Relaxed structures from a DFT study of (CH3)3CNH2 adsorbed on Ru(0001) precovered with 4.9 C2H5 per nm²

They can include metastable forms and reference structures, such as a clean host or a free molecule. Learned potentials proposed many of the starting structures, and made any amorphous part.

A slab (C14H36NRu64), relaxed in rev-vdW-DF2 with the first 32 atoms held:
115
Lattice="10.8425 0 0 -5.4212 9.3898 0 0 0 25" pbc="T T F"
Ru 0 1.565 6
Ru 2.711 1.565 6
Ru 5.421 1.565 6
Ru 8.132 1.565 6
Ru -1.355 3.912 6
Ru 1.355 3.912 6
Ru 4.066 3.912 6
Ru 6.777 3.912 6
Ru -2.711 6.26 6
Ru 0 6.26 6
Ru 2.711 6.26 6
Ru 5.421 6.26 6
Ru -4.066 8.607 6
Ru -1.355 8.607 6
Ru 1.355 8.607 6
Ru 4.066 8.607 6
Ru 1.355 0.783 8.138
Ru 4.066 0.783 8.138
Ru 6.777 0.783 8.138
Ru 9.487 0.783 8.138
Ru 0 3.13 8.138
Ru 2.711 3.13 8.138
Ru 5.421 3.13 8.138
Ru 8.132 3.13 8.138
Ru -1.355 5.477 8.138
Ru 1.355 5.477 8.138
Ru 4.066 5.477 8.138
Ru 6.777 5.477 8.138
Ru -2.711 7.825 8.138
Ru 0 7.825 8.138
Ru 2.711 7.825 8.138
Ru 5.421 7.825 8.138
Ru 2.7 6.269 10.246
Ru 1.357 8.612 10.228
Ru 8.151 1.549 10.25
Ru 0.011 1.551 10.274
Ru 2.701 1.551 10.282
Ru 5.43 1.552 10.288
Ru -1.355 3.914 10.28
Ru 1.366 3.923 10.253
Ru 4.083 3.905 10.272
Ru 6.779 3.915 10.277
Ru -2.723 6.242 10.278
Ru 5.446 6.239 10.279
Ru 0.027 6.267 10.267
Ru -4.069 8.607 10.291
Ru -1.341 8.607 10.254
Ru 4.066 8.611 10.257
Ru 4.079 0.817 12.323
Ru 6.787 0.757 12.335
Ru 0.046 3.147 12.328
Ru 2.752 3.123 12.304
Ru 5.409 3.106 12.312
Ru 8.13 3.095 12.323
Ru -1.349 5.484 12.297
Ru 4.036 5.473 12.311
Ru -2.677 7.838 12.307
Ru 2.732 7.768 12.338
Ru 5.384 7.85 12.314
Ru 1.371 0.744 12.406
Ru 9.46 0.8 12.375
Ru 1.343 5.393 12.389
Ru 6.769 5.431 12.428
Ru -0.05 7.805 12.361
C 8.378 1.503 14.09
C 3.735 7.123 14.104
C -1.2 7.354 14.115
H -2.312 7.709 14.14
H 8.058 2.619 14.155
H 3.955 5.988 14.197
H 7.365 0.978 14.263
H 0.178 3.562 14.258
C 0.921 4.449 14.294
H -1.308 6.25 14.331
H 4.754 7.62 14.252
C 1.786 0.79 14.551
H 2.801 3.312 14.625
H 2.854 1.055 14.695
N 6.634 5.672 14.716
H 5.664 5.999 14.738
H 1.224 1.704 14.784
H -3.651 6.524 14.846
H 6.193 3.032 14.855
H 0.316 5.181 14.856
C 2.097 3.987 15.158
H -2.091 4.139 15.226
H -0.614 9.113 15.265
C 9.161 1.332 15.403
H -0.85 2.05 15.442
H 2.075 6.73 15.428
C 2.922 7.423 15.373
C -0.637 8.018 15.382
H 2.509 8.437 15.36
H -4.994 8.676 15.421
H 9.594 0.332 15.489
H 2.697 4.843 15.492
H 0.388 7.686 15.569
H -3.278 8.308 15.643
C -4.008 9.127 15.593
C 5.979 3.554 15.803
H 4.905 3.793 15.802
C 6.813 4.825 15.95
H 1.765 3.441 16.062
C -2.54 4.551 16.14
H 8.52 1.501 16.288
H 3.521 7.308 16.297
H -1.237 7.779 16.281
H -2.006 5.483 16.389
H 1.391 0.185 16.606
H 6.174 2.864 16.639
H 8.462 3.843 16.966
H 5.222 5.853 17.048
C 6.294 5.623 17.159
H 6.842 6.571 17.278
H 6.418 5.038 18.082

A slab (C14H36NRu64), relaxed in rev-vdW-DF2 with the first 32 atoms held:
115
Lattice="10.8425 0 0 -5.4212 9.3898 0 0 0 25" pbc="T T F"
Ru 0 1.565 6
Ru 2.711 1.565 6
Ru 5.421 1.565 6
Ru 8.132 1.565 6
Ru -1.355 3.912 6
Ru 1.355 3.912 6
Ru 4.066 3.912 6
Ru 6.777 3.912 6
Ru -2.711 6.26 6
Ru 0 6.26 6
Ru 2.711 6.26 6
Ru 5.421 6.26 6
Ru -4.066 8.607 6
Ru -1.355 8.607 6
Ru 1.355 8.607 6
Ru 4.066 8.607 6
Ru 1.355 0.783 8.138
Ru 4.066 0.783 8.138
Ru 6.777 0.783 8.138
Ru 9.487 0.783 8.138
Ru 0 3.13 8.138
Ru 2.711 3.13 8.138
Ru 5.421 3.13 8.138
Ru 8.132 3.13 8.138
Ru -1.355 5.477 8.138
Ru 1.355 5.477 8.138
Ru 4.066 5.477 8.138
Ru 6.777 5.477 8.138
Ru -2.711 7.825 8.138
Ru 0 7.825 8.138
Ru 2.711 7.825 8.138
Ru 5.421 7.825 8.138
Ru 8.152 1.55 10.245
Ru 1.367 3.92 10.249
Ru 2.701 6.269 10.246
Ru 1.356 8.609 10.233
Ru 0.012 1.546 10.276
Ru 2.704 1.554 10.281
Ru 5.43 1.561 10.279
Ru -1.358 3.914 10.265
Ru 4.081 3.911 10.276
Ru 6.777 3.919 10.276
Ru -2.719 6.25 10.287
Ru 5.438 6.242 10.283
Ru 0.022 6.263 10.265
Ru -4.063 8.601 10.298
Ru -1.342 8.602 10.255
Ru 4.066 8.612 10.262
Ru 4.077 0.822 12.312
Ru 6.793 0.772 12.322
Ru 0.035 3.149 12.318
Ru 2.751 3.122 12.307
Ru 5.404 3.117 12.312
Ru 8.133 3.11 12.319
Ru -1.367 5.466 12.284
Ru 4.018 5.474 12.324
Ru -2.655 7.847 12.341
Ru 2.726 7.768 12.337
Ru 5.391 7.856 12.312
Ru 1.358 0.751 12.411
Ru 9.456 0.802 12.379
Ru 1.319 5.396 12.377
Ru 6.772 5.45 12.429
Ru -0.039 7.825 12.36
C 8.336 1.503 14.075
H 8.031 2.627 14.138
H 7.304 0.992 14.214
H 0.076 3.539 14.213
H 3.807 5.959 14.242
C 3.573 7.088 14.173
H -2.191 7.837 14.222
C 0.787 4.457 14.263
C -1.032 7.832 14.265
H 4.553 7.598 14.383
C 1.562 0.863 14.584
H 2.679 3.398 14.697
N 6.594 5.741 14.684
H 5.626 6.074 14.711
H -0.841 6.857 14.749
H 4.584 0.574 14.797
H 2.57 1.256 14.787
H 0.872 1.692 14.786
H 6.177 3.093 14.849
H 0.119 5.166 14.785
H -3.68 6.589 14.793
C 1.924 4.037 15.199
H -2.135 4.217 15.152
H 1.683 6.859 15.239
C -0.672 8.963 15.237
C 9.034 1.322 15.433
C 2.646 7.37 15.365
H 2.433 8.442 15.435
H 5.752 8.612 15.386
H 9.465 0.323 15.541
H -0.987 2.045 15.533
H 0.393 8.908 15.498
H 2.462 4.914 15.579
H -3.352 8.39 15.622
C -4.151 9.144 15.587
C 5.959 3.627 15.789
H 4.884 3.863 15.782
C 6.79 4.902 15.918
H 1.557 3.467 16.073
C -2.558 4.64 16.075
H -1.254 8.91 16.177
H 8.337 1.486 16.276
H -2.026 5.583 16.285
H 3.093 7.057 16.33
H 1.193 0.167 16.613
H 6.155 2.95 16.635
H 8.477 3.95 16.909
H 5.215 5.946 17.024
C 6.285 5.706 17.129
H 6.842 6.648 17.243
H 6.41 5.12 18.052

A slab (C14H36NRu64), relaxed in rev-vdW-DF2 with the first 32 atoms held:
115
Lattice="10.8425 0 0 -5.4212 9.3898 0 0 0 25" pbc="T T F"
Ru 0 1.565 6
Ru 2.711 1.565 6
Ru 5.421 1.565 6
Ru 8.132 1.565 6
Ru -1.355 3.912 6
Ru 1.355 3.912 6
Ru 4.066 3.912 6
Ru 6.777 3.912 6
Ru -2.711 6.26 6
Ru 0 6.26 6
Ru 2.711 6.26 6
Ru 5.421 6.26 6
Ru -4.066 8.607 6
Ru -1.355 8.607 6
Ru 1.355 8.607 6
Ru 4.066 8.607 6
Ru 1.355 0.783 8.138
Ru 4.066 0.783 8.138
Ru 6.777 0.783 8.138
Ru 9.487 0.783 8.138
Ru 0 3.13 8.138
Ru 2.711 3.13 8.138
Ru 5.421 3.13 8.138
Ru 8.132 3.13 8.138
Ru -1.355 5.477 8.138
Ru 1.355 5.477 8.138
Ru 4.066 5.477 8.138
Ru 6.777 5.477 8.138
Ru -2.711 7.825 8.138
Ru 0 7.825 8.138
Ru 2.711 7.825 8.138
Ru 5.421 7.825 8.138
Ru 8.152 1.55 10.246
Ru 1.367 3.92 10.249
Ru 2.701 6.269 10.245
Ru 1.356 8.609 10.233
Ru 0.012 1.546 10.276
Ru 2.704 1.553 10.282
Ru 5.43 1.561 10.279
Ru -1.357 3.914 10.265
Ru 4.081 3.91 10.276
Ru 6.778 3.919 10.276
Ru -2.718 6.25 10.287
Ru 5.438 6.241 10.283
Ru 0.022 6.263 10.265
Ru -4.062 8.601 10.299
Ru -1.342 8.602 10.255
Ru 4.067 8.612 10.262
Ru 4.078 0.821 12.312
Ru 6.793 0.772 12.321
Ru 0.036 3.149 12.318
Ru 2.751 3.122 12.307
Ru 5.405 3.117 12.312
Ru 8.134 3.109 12.319
Ru -1.366 5.466 12.284
Ru 4.019 5.474 12.323
Ru -2.653 7.846 12.342
Ru 2.727 7.768 12.336
Ru 5.391 7.856 12.312
Ru 1.359 0.75 12.412
Ru 9.456 0.802 12.378
Ru 1.32 5.396 12.377
Ru 6.772 5.449 12.431
Ru -0.038 7.824 12.359
C 8.338 1.503 14.075
H 8.031 2.625 14.138
H 7.308 0.989 14.215
H 0.081 3.543 14.216
H 3.813 5.959 14.238
C 3.58 7.088 14.169
H -2.188 7.839 14.221
C 0.796 4.456 14.264
C -1.028 7.83 14.265
H 4.563 7.596 14.376
C 1.566 0.857 14.584
H 2.688 3.39 14.685
N 6.593 5.738 14.687
H 5.62 6.059 14.716
H -0.841 6.854 14.747
H 4.598 0.572 14.797
H 2.574 1.25 14.788
H 0.875 1.685 14.786
H 6.178 3.094 14.845
H 0.136 5.169 14.791
H -3.693 6.593 14.799
H -2.128 4.223 15.135
C 1.938 4.031 15.193
H 1.697 6.855 15.245
C -0.664 8.96 15.237
C 9.04 1.324 15.432
C 2.659 7.369 15.366
H 2.443 8.44 15.436
H 5.757 8.605 15.389
H 9.476 0.326 15.538
H -0.983 2.05 15.53
H 0.4 8.9 15.5
H 2.481 4.905 15.571
H -3.346 8.383 15.624
C -4.145 9.137 15.588
C 5.971 3.62 15.791
H 4.895 3.854 15.801
C 6.8 4.897 15.918
H 1.575 3.459 16.068
C -2.546 4.639 16.064
H -1.248 8.911 16.176
H 8.345 1.485 16.276
H -2.016 5.583 16.276
H 3.112 7.058 16.328
H 1.199 0.161 16.614
H 6.18 2.938 16.63
H 8.497 3.945 16.892
H 5.23 5.935 17.036
C 6.301 5.696 17.134
H 6.857 6.639 17.248
H 6.433 5.108 18.055

A slab (C14H36NRu64), relaxed in rev-vdW-DF2 with the first 32 atoms held:
115
Lattice="10.8425 0 0 -5.4212 9.3898 0 0 0 25" pbc="T T F"
Ru 0 1.565 6
Ru 2.711 1.565 6
Ru 5.421 1.565 6
Ru 8.132 1.565 6
Ru -1.355 3.912 6
Ru 1.355 3.912 6
Ru 4.066 3.912 6
Ru 6.777 3.912 6
Ru -2.711 6.26 6
Ru 0 6.26 6
Ru 2.711 6.26 6
Ru 5.421 6.26 6
Ru -4.066 8.607 6
Ru -1.355 8.607 6
Ru 1.355 8.607 6
Ru 4.066 8.607 6
Ru 1.355 0.783 8.138
Ru 4.066 0.783 8.138
Ru 6.777 0.783 8.138
Ru 9.487 0.783 8.138
Ru 0 3.13 8.138
Ru 2.711 3.13 8.138
Ru 5.421 3.13 8.138
Ru 8.132 3.13 8.138
Ru -1.355 5.477 8.138
Ru 1.355 5.477 8.138
Ru 4.066 5.477 8.138
Ru 6.777 5.477 8.138
Ru -2.711 7.825 8.138
Ru 0 7.825 8.138
Ru 2.711 7.825 8.138
Ru 5.421 7.825 8.138
Ru 8.152 1.55 10.242
Ru 2.712 6.264 10.248
Ru 0.007 1.535 10.268
Ru 2.7 1.552 10.275
Ru 5.421 1.563 10.273
Ru -1.369 3.914 10.254
Ru 1.367 3.915 10.251
Ru 4.071 3.918 10.273
Ru 6.774 3.922 10.274
Ru -2.724 6.251 10.301
Ru 0.022 6.264 10.264
Ru 5.432 6.252 10.293
Ru -4.068 8.596 10.273
Ru -1.345 8.598 10.259
Ru 1.37 8.593 10.261
Ru 4.078 8.604 10.253
Ru 4.062 0.826 12.31
Ru 6.784 0.782 12.309
Ru 0.006 3.129 12.276
Ru 2.753 3.139 12.309
Ru 5.38 3.144 12.311
Ru 8.12 3.106 12.309
Ru -1.35 5.471 12.299
Ru 4.03 5.463 12.323
Ru -2.688 7.858 12.344
Ru 5.384 7.851 12.323
Ru 1.348 0.776 12.407
Ru 9.447 0.783 12.388
Ru 1.308 5.391 12.383
Ru 6.737 5.465 12.436
Ru 2.677 7.771 12.384
Ru -0.068 7.859 12.363
C 8.297 1.521 14.052
H 8.051 2.667 14.12
H -0.174 3.499 14.085
C 0.206 4.606 14.091
H 7.229 1.077 14.172
H -0.792 5.141 14.243
H -2.234 7.915 14.244
C -1.08 7.988 14.274
C 2.343 7.585 14.506
C 1.506 1.088 14.559
H 1.368 7.106 14.648
H 4.489 0.783 14.651
H 0.787 1.895 14.748
N 6.575 5.758 14.717
H 5.616 6.125 14.692
H 2.494 1.511 14.807
H -3.675 6.59 14.834
H -0.823 7.064 14.82
H 6.114 3.108 14.9
H 3.575 5.837 14.934
H 2.229 8.608 14.882
H 5.72 8.759 15.139
C -0.766 9.199 15.159
H -2.247 4.076 15.307
C 3.393 6.86 15.324
H 4.347 7.408 15.314
C 8.922 1.292 15.44
H 1.874 4.124 15.41
C 0.898 4.629 15.465
H 0.294 9.179 15.451
C -4.243 9.317 15.493
H 9.226 0.249 15.575
H -1.024 1.915 15.563
H -3.415 8.599 15.578
H 4.781 3.923 15.736
C 5.849 3.666 15.814
H 1.063 5.656 15.816
C 6.705 4.922 15.964
H -1.373 9.215 16.084
H 0.289 4.112 16.229
C 8.179 4.6 16.175
H 8.217 1.551 16.251
H -2.085 5.527 16.325
H 3.093 6.75 16.387
H 0.957 0.281 16.52
H 5.981 3.004 16.684
H 8.311 3.971 17.068
H 5.143 5.98 17.085
C 6.211 5.743 17.168
H 6.772 6.686 17.258
H 6.361 5.17 18.096

A slab (C10H25Ru64), relaxed in rev-vdW-DF2 with the first 32 atoms held:
99
Lattice="10.8425 0 0 -5.4212 9.3898 0 0 0 25" pbc="T T F"
Ru 0 1.565 6
Ru 2.711 1.565 6
Ru 5.421 1.565 6
Ru 8.132 1.565 6
Ru -1.355 3.912 6
Ru 1.355 3.912 6
Ru 4.066 3.912 6
Ru 6.777 3.912 6
Ru -2.711 6.26 6
Ru 0 6.26 6
Ru 2.711 6.26 6
Ru 5.421 6.26 6
Ru -4.066 8.607 6
Ru -1.355 8.607 6
Ru 1.355 8.607 6
Ru 4.066 8.607 6
Ru 1.355 0.783 8.138
Ru 4.066 0.783 8.138
Ru 6.777 0.783 8.138
Ru 9.487 0.783 8.138
Ru 0 3.13 8.138
Ru 2.711 3.13 8.138
Ru 5.421 3.13 8.138
Ru 8.132 3.13 8.138
Ru -1.355 5.477 8.138
Ru 1.355 5.477 8.138
Ru 4.066 5.477 8.138
Ru 6.777 5.477 8.138
Ru -2.711 7.825 8.138
Ru 0 7.825 8.138
Ru 2.711 7.825 8.138
Ru 5.421 7.825 8.138
Ru 2.705 6.272 10.249
Ru 1.361 8.61 10.241
Ru 5.433 1.548 10.287
Ru 8.15 1.547 10.253
Ru 0.007 1.552 10.275
Ru 2.701 1.551 10.287
Ru -1.35 3.906 10.284
Ru 1.37 3.924 10.256
Ru 4.082 3.897 10.27
Ru 6.778 3.919 10.257
Ru -2.719 6.243 10.258
Ru 5.447 6.244 10.263
Ru 0.031 6.269 10.268
Ru -4.066 8.615 10.289
Ru -1.336 8.604 10.258
Ru 4.066 8.616 10.267
Ru 4.078 0.806 12.331
Ru 6.79 0.758 12.35
Ru 0.054 3.147 12.333
Ru 2.755 3.122 12.313
Ru 5.426 3.128 12.309
Ru 8.114 3.121 12.336
Ru 6.77 5.432 12.317
Ru -1.357 5.489 12.306
Ru 4.078 5.48 12.32
Ru -2.688 7.813 12.304
Ru 5.391 7.83 12.319
Ru 1.371 0.737 12.401
Ru 9.458 0.82 12.4
Ru 1.354 5.403 12.389
Ru -0.054 7.79 12.373
Ru 2.753 7.76 12.362
C 8.326 1.621 14.085
H 7.952 2.745 14.136
C 3.914 7.067 14.068
C -1.244 7.191 14.081
H 4.194 5.949 14.206
H -2.348 7.536 14.158
H 4.943 7.554 14.231
H 7.325 1.074 14.271
H 0.227 3.522 14.252
C 0.982 4.402 14.271
H -1.382 6.065 14.259
C 1.865 0.634 14.514
H 2.877 3.234 14.519
H 2.972 0.719 14.617
H 1.475 1.61 14.832
H 0.403 5.13 14.864
C 2.19 3.918 15.076
C 3.103 7.394 15.334
H -3.807 7.943 15.251
H 2.677 8.403 15.3
H -0.558 8.839 15.335
C 9.068 1.553 15.433
H -0.864 2.166 15.397
H 2.818 4.76 15.391
H 2.262 6.697 15.419
C -0.635 7.743 15.381
H 0.376 7.349 15.538
C -4.073 8.98 15.505
H -5.168 9.015 15.576
H 9.368 0.53 15.68
H 1.892 3.359 15.983
H 3.719 7.302 16.248
H 8.434 1.928 16.256
H -1.251 7.474 16.258
H -3.676 9.182 16.518
